DFT results

the Sr-Au-Ga compound SrAuGa6 (No. 123) was studied in HSEsol, where its calculated bandgap equals 0.0 eV.
Within SCAN0, lead zinc selenide (PbZnSe2) (No. 26) is found to have a calculated bandgap of 2.5 eV.
cesium potassium sulfide (CsKS) (No. 62) (keeping the RbKS lattice) was studied in DD-PBE0, where its calculated bandgap equals 4.5 eV.
Within rVV10, C2H6Mg (No. 14) is found to have a calculated bandgap of 3.4 eV.
Within HSEsol, magnesium silicide (Mg2Si) (No. 225) is found to have a calculated bandgap of 0.5 eV. Measurements on it find a band gap of 0.77 eV (cubic).
Within r2SCAN+D3(BJ), Hf2S3Se (C2/m) is found to have a calculated bandgap of 1.1 eV.
Within DFT-PBEsol, tantalum rhenium silicide (Ta3Re4Si) (No. 47) (keeping the V3Re4Si lattice) is found to have a calculated bandgap of 0.0 eV.
Hf4TeS (P-6m2) (P-6m2 order with 0% unlike pairs) was studied in DFT-r2SCAN, where its calculated bandgap equals 0.0 eV.
In7P6Sb (R3m) was studied in DFT-r2SCAN, where its calculated bandgap equals 0.0 eV.
Within DFT-HSE06, Sn4GeSi3 (Amm2) is found to have a calculated bandgap of 0.5 eV.
Within HLE17, Zn4SSe3 (Pmn21) is found to have a calculated bandgap of 2.4 eV.
Within HSE03, W2N3 (P63/mmc) (at 4.5 GPa) is found to have a calculated bandgap of 0.0 eV.
Within DFT-PBEsol, MnZrO3 (R3c) (-0.75% biaxial strain in the (0001) plane) is found to have a calculated bandgap of 1.6 eV.
HfTiZr2Pt2Si6 (No. 8) was studied in DFT-HSE06, where its calculated bandgap equals 0.0 eV.
Within DFT-HSE06, Pd2Ni2GeSi (No. 99) is found to have a calculated bandgap of 0.0 eV.
Ga4P2AsSb (No. 156) (ε_biax = +1.5% in the (0001) plane) was studied in r2SCANh, where its calculated bandgap equals 0.3 eV.